Computed values

- Sr3Pd3Si in P-1, neutral vacancy on the Sr sublattice (V_Sr) (next to 5 Pd and 3 Si), 28-atom simulation cell: r²SCAN average outward displacement of the defect's nearest neighbors 0.001 angstrom, maximum atomic displacement in the host lattice 1.738 angstrom
- In3Al2P3As2 in Imm2, (100) surface, 4.1 Å film: sX-LDA CBM depth below vacuum 3.74 eV
- Nb3Mo3AgAl in R3, Re substituting for Mo, 16.7% Re: HSEsol density of states N(E) averaged over approximately E_F ± 0.4 eV 0.678 states/eV per atom
- Ta3V2CN4 in P-6m2, neutral vacancy on the N sublattice (v_N) (next to 6 Ta), 40-atom simulation cell: rev-vdW-DF2 density of states N(E) averaged over approximately E_F ± 0.4 eV 0.369 states/eV per atom